Computed values

crystal, system, theory, Bader charge of the Mo atom (defect charge +3) [e], Bader charge of the Mo atom (defect charge +2) [e], Bader charge of the Mo atom (defect charge +1) [e], Bader charge of the Mo atom (defect charge 0) [e], Bader charge of the Mo atom (defect charge -1) [e]
cubic Sc2O3, "substitutional Mo impurity at the Sc site, 8a site, CN = 6 (O), d_avg = 2.12 Å", r2SCAN, 2.92, 2.63, 2.30, 1.90, 1.55